pyrochlore scandium disilicate, interstitial argon atom (Ar_{i}) / r2SCAN, against HSE06's band edges / donor CTL below the CB minimum: 3.98 eV / energy separation between the deepest defect level and the nearest band edge: 1.69 eV
Hg3CdSe4 (space group Pmn2_1, No. 31), interstitial hydrogen atom (H_{i}) / a hydrogen-like model (on r2SCAN's band mass) (remark: a hydrogen-like estimate) / donor CTL below the CB minimum: 0.00 eV / energy separation between the deepest defect level and the nearest band edge: 0.00 eV
zircon-type ScPO4 (space group I41/amd), interstitial Ni / r2SCAN, against HSE06's band edges / donor CTL below the CB minimum: 1.92 eV / acceptor level above the VBM: 5.63 eV / energy separation between the deepest defect level and the nearest band edge: 3.29 eV
Cu2In2TeS3 (space group C2, No. 5), interstitial silver atom (Ag_{i}) / a hydrogen-like model (on r2SCAN's band mass) (remark: a hydrogen-like estimate) / donor CTL below the CB minimum: 0.01 eV / energy separation between the deepest defect level and the nearest band edge: 0.01 eV
TiSn7O16 (space group Immm, No. 71), interstitial fluorine atom (F_{i}) / r2SCAN, against HSE06's band edges / donor CTL below the CB minimum: 1.29 eV / acceptor level above the VBM: 2.10 eV / energy separation between the deepest defect level and the nearest band edge: 1.29 eV
Ti2ON2 (space group P1), Rh on Ti's site / r2SCAN, against HSE06's band edges / donor CTL below the CB minimum: 1.20 eV / acceptor level above the VBM: 1.17 eV / energy separation between the deepest defect level and the nearest band edge: 0.93 eV
kesterite-type Cu2ZnGeTe4, interstitial bromine atom (Br_{i}) / r2SCAN, against HSE06's band edges / donor CTL below the CB minimum: 0.20 eV / energy separation between the deepest defect level and the nearest band edge: 0.20 eV
orthorhombic tin tungstate, interstitial nitrogen atom (N_{i}) / r2SCAN, against HSE06's band edges / donor CTL below the CB minimum: 1.12 eV / acceptor level above the VBM: 0.97 eV / energy separation between the deepest defect level and the nearest band edge: 0.97 eV
ErVO4 (space group I41/a), interstitial Mg / r2SCAN, against HSE06's band edges (remark: 4f levels left out) / donor CTL below the CB minimum: 0.42 eV / energy separation between the deepest defect level and the nearest band edge: 1.66 eV
Cd3BeO4 (space group Pmn2_1, No. 31), indium at the cadmium position (In_{Cd}) / a hydrogen-like model (on r2SCAN's band mass) (remark: a hydrogen-like estimate) / donor CTL below the CB minimum: 0.03 eV / energy separation between the deepest defect level and the nearest band edge: 0.03 eV
AgCuHgSiSe4 (space group I-4, No. 82), interstitial fluorine atom (F_{i}) / r2SCAN, against HSE06's band edges / donor CTL below the CB minimum: 0.40 eV / acceptor level above the VBM: 0.45 eV / energy separation between the deepest defect level and the nearest band edge: 0.40 eV
SrSI (space group C2/m, No. 12), arsenic at the sulfur position (As_{S}) / r2SCAN+rVV10, against HSE06's band edges / donor CTL below the CB minimum: 2.49 eV / acceptor level above the VBM: 1.88 eV / energy separation between the deepest defect level and the nearest band edge: 1.80 eV
BaSr3Ti4O12 (space group I4mm, No. 107), scandium at the titanium position (Sc_{Ti}) / r2SCAN, against HSE06's band edges / donor CTL below the CB minimum: 3.17 eV / acceptor level above the VBM: 0.20 eV / energy separation between the deepest defect level and the nearest band edge: 0.20 eV / defect emission peak energy: 2.29 eV / classical barrier for nonradiative carrier capture: 1.54 eV
Cu10Hg3Zn2Sn5S20 (space group C2), interstitial P / r2SCAN, against HSE06's band edges / donor CTL below the CB minimum: 0.24 eV / energy separation between the deepest defect level and the nearest band edge: 0.24 eV
MgHgZn2S4 (space group I-42m, No. 121), interstitial lithium atom (Li_{i}) / r2SCAN, against HSE06's band edges / donor CTL below the CB minimum: 0.05 eV / energy separation between the deepest defect level and the nearest band edge: 0.05 eV
thoreaulite (SnTa2O6), interstitial hydrogen atom (H_{i}) / r2SCAN, against HSE06's band edges / donor CTL below the CB minimum: 0.71 eV / acceptor level above the VBM: 2.32 eV / energy separation between the deepest defect level and the nearest band edge: 0.71 eV / formation energy of H_i⁺ at the VBM relative to H2 gas: -0.35 eV